Formula	Symmetry	Theory	Remark	Result
Ba4Te2I3	Immm, #71	r2SCAN	-	volume 47.7 Å³ per atom
orthorhombic LaOS (110)/tetragonal CuInSe2 (103) stack	-	r2SCAN+rVV10	-	work of separation 0.746 J/m²; shortest distance across 2.06 Å; interface dipole -1.96 eV
As (0001)/monolayer MoSi2N4 junction	-	r2SCAN+rVV10	-	unrelaxed work of separation 0.262 J/m²; spacing 3.43 Å; work function of the contact 4.58 eV; change of vacuum level on adding the sheet -0.211 eV
Hg0.25Zn0.75S–ZnS0.875Se0.125 heterointerface, (001) orientation, at the in-plane lattice constant of ZnS0.9375Se0.0625	-	HSE06 with spin–orbit coupling	-	electron barrier from the first layer into the second 0.754 eV; hole barrier from the first layer into the second 0.119 eV; calculated first layer's gap 2.30 eV; calculated second layer's gap 3.18 eV
cubic NiAl (110)/cubic BaNbO3 (110) stack	-	r2SCAN+rVV10	-	work of separation 1.51 J/m²; shortest distance across 1.82 Å; contact potential 1.86 eV
α-Al (100)/monoclinic Y2GeO5 (110) stack	-	r2SCAN+rVV10	this method failed a lab check: work of separation	work of separation 1.50 J/m²
tetragonal NbP (101)/zircon-type HfSiO4 (100) stack	-	r2SCAN+rVV10	this method failed a lab check: work of separation	work of separation 1.46 J/m²
BeSb/amorphous Al2O3	-	r2SCAN	a learned potential made the glass; this method failed a lab check: effective work function on HfO₂	effective work function 3.89 eV
hexagonal YGa2 (11-20)/orthorhombic PtSi (101) stack	-	r2SCAN+rVV10	-	work of separation 2.80 J/m²; shortest distance across 2.45 Å; contact potential -0.745 eV
tetragonal MgAs4 (100)/orthorhombic Bi2S3 (100) stack	-	r2SCAN+rVV10	-	work of separation 0.300 J/m²; shortest distance across 2.57 Å; interface dipole 0.147 eV
tetragonal Sn (110)/perovskite SrBiO3 (10-1) stack	-	r2SCAN+rVV10	this method failed a lab check: work of separation	work of separation 1.72 J/m²
P-6m2 WN(10-10) on Cc Cu2SiS3(010)	-	r2SCAN+rVV10 with HSE06 band edges	this method failed a lab check: a barrier's change between two metals on one substrate	electron barrier 1.73 eV; hole barrier 0.773 eV
Rh (111)/berlinite-type GaPO4 (01−12)	-	r2SCAN+rVV10	-	spacing 2.03 Å
monoclinic ZnWO4 (010)/rutile CoF2 (100) stack	-	r2SCAN+rVV10	-	work of separation 0.502 J/m²; shortest distance across 2.10 Å; interface dipole -0.425 eV
Hf2TcIn	P4/mmm	r2SCAN	-	density 12.21 g/cm³; energy above competing phases -12 meV/atom; cohesive energy 5.80 eV/atom; states at Fermi level 0.22 per eV per atom
tetragonal Sn (110)/cubic HfN (100) stack	-	r2SCAN+rVV10	-	work of separation 1.60 J/m²; shortest distance across 2.72 Å; contact potential 2.34 eV
trigonal Ge2As2Te5 (0001) with a cubic NaBr (100) overlayer	-	r2SCAN+rVV10 with HSE06 band edges	-	valence offset (film less substrate) -2.11 eV; conduction offset (film less substrate) 2.77 eV
cubic AlAs (110) with a monoclinic Ga2O3 (100) overlayer	-	r2SCAN+rVV10 with HSE06 band edges	-	valence offset (film less substrate) -3.03 eV; conduction offset (film less substrate) -0.845 eV
rhombohedral AlF3 (10-14) contacted by α-Al (110)	-	r2SCAN+rVV10 with HSE06 band edges	this method failed a lab check: a barrier's change between two metals on one substrate	electron barrier 2.75 eV; hole barrier 8.00 eV
cubic ErAuSn (110)/cubic GaP (110) stack	-	r2SCAN+rVV10	-	work of separation 1.38 J/m²; shortest distance across 2.58 Å; interface dipole -0.911 eV
Ag (110)/monolayer α-In2Se3 (tetrahedral In down) junction	-	r2SCAN+rVV10	-	unrelaxed work of separation 0.577 J/m²; spacing 2.52 Å; work function of the contact 4.18 eV; change of vacuum level on adding the sheet 1.26 eV
SnCd3Ag4	Pmma, #51	r2SCAN	-	bulk modulus 77 GPa
WC-type vanadium nitride	-	r2SCAN+rVV10	-	work of adhesion to sapphire(0001) by r2SCAN+rVV10 1.84 J/m²
pyrochlore La2Zr2O7 (110) with a trigonal Cs2PtC2 (10-10) overlayer	-	r2SCAN+rVV10 with HSE06 band edges	-	valence offset (film less substrate) 3.45 eV; conduction offset (film less substrate) -0.587 eV
C-type Gd2O3 (110) with a perovskite GdGaO3 (100) overlayer	-	r2SCAN+rVV10 with HSE06 band edges	4f levels left out	valence offset (film less substrate) -0.745 eV; conduction offset (film less substrate) -0.314 eV
Al2TbGe2	P-3m1, #164	r2SCAN	-	shear modulus 41 GPa; Young's modulus 104 GPa
Pbca HfO2(001) on Ia-3 In2O3(100)	-	r2SCAN+rVV10 with HSE06 band edges	-	valence offset (film less substrate) -0.943 eV; conduction offset (film less substrate) 2.46 eV
rhombohedral NiCl2 (0001)/hexagonal MoSe2 (0001) stack	-	r2SCAN+rVV10	-	work of separation 0.312 J/m²; shortest distance across 3.80 Å; interface dipole -0.0678 eV
2D heterostructure WSe2/ZrNI	-	r2SCAN+rVV10 with HSE06 band edges	this method failed a lab check: barrier for holes	hole barrier from the lower sheet into the upper -0.150 eV
monoclinic ZnV2O6 (001)/rhombohedral Al2O3 (01-12) stack	-	r2SCAN+rVV10	-	work of separation 1.43 J/m²; shortest distance across 1.82 Å; interface dipole -0.714 eV
tetragonal Sn (100)/orthorhombic Pd2B (101) stack	-	r2SCAN+rVV10	-	work of separation 2.06 J/m²; shortest distance across 2.68 Å; contact potential -1.16 eV
monolayer Sb2Te3 on TiSe2	-	r2SCAN+rVV10 with HSE06 band edges	this method failed a lab check: a barrier's change between two contacts, against spectra	electron barrier 0.534 eV; hole barrier 0.200 eV